Simulation summary

| formula | symmetry | system | functional | remark | result | observed |
|---|---|---|---|---|---|---|
| Na3WMo2O6 | C2/m | (100) surface, 5.1 Å film | r2SCAN+D3(BJ)-ATM | doubtful: it includes the strain energy of another functional's geometry | surface energy γ 2.01 J/m² | - |
| WGeSi | I4mm | (100) facet, film thickness 6.5 Å | PBEsol | - | density of electronic states g(E) within roughly 0.2 eV on either side of the Fermi level 0.735 states/eV per atom | - |
| L12 Fe3Ge | - | - | PBEsol | - | lattice constant a 3.597 angstrom; ρ 8.568 g/cm³; nearest-neighbor distance averaged over all atoms 2.544 angstrom; separation of the closest pair of atoms 2.544 angstrom | a = 3.66 Å (cubic L1_2 (ε1)) |
| W2MoN3 | P3m1 | - | PET-OMat-S (machine-learned potential) | - | bulk modulus B0 285 GPa | - |
| Cd3ZnTe2Se2 | Fmm2 | - | PBE | - | atomic volume 31.2 Å³/atom | - |
| zinc-blende GaSb | F-43m | (110) surface, 4.4 Å film | rev-vdW-DF2 | doubtful: it includes the strain energy of another functional's geometry | surface energy γ 0.47 J/m² | - |
| lithium bismuthide | P63/mmc | neutral V_Li (11-fold site), supercell of 24 atoms | PBEsol | - | average outward breathing displacement of the defect's nearest neighbours -0.087 angstrom; largest displacement magnitude among host-lattice atoms 0.366 angstrom | - |
| w-BN | P63mc | P substituting for N, 1 in 18 | PBE+D3 | doubtful: it includes the strain energy of another functional's geometry | energy of substitution 6.33 eV | - |
| Mg2Zn2SiGeS8 | C2/m | - | r²SCAN | - | lattice constant a 12.54 angstrom; b lattice parameter 7.249 angstrom; cell parameter along the c axis 7.227 angstrom | - |
| LaLi3CSe | P3m1 | (11-20) facet, film thickness 4.0 Å | PBE | - | surface energy γ 0.59 J/m² | - |
| ZrSiC2 | R3m | - | HSE06@PBE | - | calculated largest gap near EF 1.830 eV; calculated energy gap between occupied and unoccupied states 1.830 eV | - |
| Mg3P2 | Pn-3m | (111) surface, 6.9 Å film | r²SCAN | - | calculated band gap 1.82 eV | bulk Mg3P2 (Ia-3): band gap 1.6 eV (approximate value) |
| NaBiF2Br2 | P4mm | neutral Br-on-Na antisite, under +2% of biaxial strain in the (001) plane, 24-atom cell, from the pure elements | LDA | doubtful: it includes the strain energy of another functional's geometry | defect formation enthalpy ΔHf 4.66 eV | - |
| Ga3AlSr4Ge4 | P-6m2 | - | r²SCAN | doubtful: the k-mesh, or the interpolation on it, may be too coarse | lattice constant a 8.562 angstrom; cell parameter along the c axis 4.725 angstrom; average distance between Al and its 3 nearest neighbours 2.472 angstrom; average distance between Ga and its 3 nearest neighbours 2.472 angstrom | - |
| Sn2GeSi3N8 | R3m | - | HSE06@PBE | - | calculated band gap 2.75 eV | - |
| Sn2Li7 | Cmmm | (100) facet, film thickness 9.7 Å | PBEsol | - | work function Φ 2.86 eV | - |
| HfSi3O8 | C2/m | neutral V_Si (site 2 of 2), supercell of 24 atoms | PBEsol | doubtful: the moment doesn't fit the electron count, so bands are partly filled on this k-mesh | calculated largest gap near EF 4.005 eV; calculated energy gap between occupied and unoccupied states 0.000 eV | - |
| Ge5Si2C | P3m1 | (11-20) surface, 5.6 Å film | LDA | - | density of electronic states g(E) within roughly 0.2 eV on either side of the Fermi level 0.304 states/eV per atom | - |
| MnBi | P63/mmc | (10-10) surface, 14.9 Å film | LDA | - | magnetic moment 1.73 μ_B/atom | - |
| Al4Tb | Imma | neutral V_Al (6-fold site), supercell of 30 atoms | PBEsol | - | largest displacement magnitude among host-lattice atoms 0.152 angstrom | - |
| SiGe7 | Cm | - | PBEsol | - | density of electronic states g(E) within roughly 0.4 eV on either side of the Fermi level 0.069 states/eV per atom | - |
| Zn5Mg2O7 | R3m | Al_Zn (site 5 of 5), substituted fraction x = 1/15 | r²SCAN | - | energy of substitution -2.56 eV | - |
| beta-BaZn2As2 | I4/mmm | Te substituting for As, 1 in 10 | r²SCAN | doubtful | density of electronic states g(E) within roughly 0.4 eV on either side of the Fermi level 0.114 states/eV per atom | - |
| AgAl3 | Pm-3m | - | MACE-MPA-0 (machine-learned potential) | - | arithmetic mean of the Voigt and Reuss shear moduli 11.09 GPa; Hill Young's modulus EH 31.78 GPa; ΔH_mix from the Fm-3m end members Al and Ag 37.63 meV/atom; Poisson's ratio (Voigt–Reuss–Hill average) 0.432; longitudinal sound velocity vl (polycrystalline) 4.454 km/s; polycrystalline transverse sound velocity 1.537 km/s | - |